Calculated properties

## intermetallic HfAu2 (I4/mmm, No. 139)
HSE06 hybrid DFT results
atomic volume: 18.4 Å3/atom

## magnesium cadmium zinc telluride MgCdZn2Te4 (R3m, No. 160)
HSE06 hybrid DFT results
calculated smallest direct gap: 1.994 eV

## AuInTe2 (P1)
DSH results
calculated smallest direct gap: 1.681 eV

## Ag2HgCl3I (P1, No. 1)
PET-OMat-S (machine-learned potential) results
Hill shear modulus: 4.45 GPa
Hill Young's modulus EH: 11.89 GPa
VRH Poisson's ratio: 0.336
polycrystalline longitudinal sound velocity: 1.960 km/s
vt (polycrystal): 0.973 km/s
Debye characteristic temperature from elastic data: 101.6 K